Calculated properties

ωB97M-V//ωB97X-D3(BJ) run on the gas-phase dissociative ionization e⁻ + BH2Br → BHBr⁺ + H + 2 e⁻ (remark: not checked against measurements) finished: thermochemical threshold energy at 0 K = 11.83 eV
ωB97M-V//ωB97X-D3(BJ) run on the gas-phase dissociative ionization e⁻ + MoCl4(NEtMe) → MoCl4⁺ + NEtMe + 2 e⁻ (remark: not checked against measurements) finished: thermochemical threshold energy at 0 K = 10.68 eV
CCSD(T)//ωB97X-D3(BJ) run on gas-phase dissociative ionization e⁻ + HfEtCl2 → HfEtCl⁺ (rearranged) + Cl + 2 e⁻ (remark: not checked against measurements) finished: thermochemical threshold energy at 0 K = 11.81 eV
r²SCAN-D4//ωB97X-D3(BJ) run on gas-phase ion-pair formation e⁻ + NiCp(OH) → Ni(OH)⁺ + Cp⁻ + e⁻ (remark: not checked against measurements) finished: thermochemical threshold energy at 0 K = 10.29 eV
r²SCAN-D4//ωB97X-D3(BJ) run on gas-phase negative ion formation via e⁻ + ZrCl₂(OH) → ZrCl(OH)⁻ + Cl (remark: not checked against measurements) finished: thermochemical threshold energy at 0 K = 4.52 eV
ωB97M-V//ωB97X-D3(BJ) run on the gas-phase dissociative electron attachment e⁻ + SiClBr2I → SiClBr2⁻ + I (remark: not checked against measurements) finished: thermochemical threshold energy at 0 K = -0.17 eV
CCSD(T)//ωB97X-D3(BJ) run on F-atom loss on electron ionization of gaseous InF₂(OH) (products: InF(OH)⁺ + F + 2 e⁻) (remark: not checked against measurements) finished: thermochemical threshold energy at 0 K = 12.86 eV
CCSD(T)//ωB97X-D3(BJ) run on the gas-phase dissociative electron attachment e⁻ + InH2(tBu) → InH2 + tBu⁻ (remark: not checked against measurements) finished: thermochemical threshold energy at 0 K = 2.31 eV
B2GP-PLYP-D3(BJ)//ωB97X-D3(BJ) run on gas-phase dissociative electron attachment e⁻ + Co(NH2)(chd) → Co(chd) + NH2⁻, chd: 1,3-cyclohexadiene (remark: not checked against measurements; a ground state's spin is unsure; spin-contaminated) finished: thermochemical threshold energy at 0 K = 2.88 eV
r²SCAN-D4//ωB97X-D3(BJ) run on gas-phase dissociative electron attachment e⁻ + InH2(NEtMe) → InH(NEtMe)⁻ + H (remark: not checked against measurements) finished: thermochemical threshold energy at 0 K = 1.32 eV
CCSD(T)//ωB97X-D3(BJ) run on gas-phase negative ion formation via e⁻ + NiOCl → NiCl⁻ + O (remark: not checked against measurements; some of this molecule's thresholds have a large triples correction; a ground state's spin is unsure) finished: thermochemical threshold energy at 0 K = 2.43 eV
r²SCAN-D4//ωB97X-D3(BJ) run on the gas-phase dissociative electron attachment e⁻ + Sc(OH)3 → Sc(OH)2 + OH⁻ (remark: not checked against measurements) finished: thermochemical threshold energy at 0 K = 3.71 eV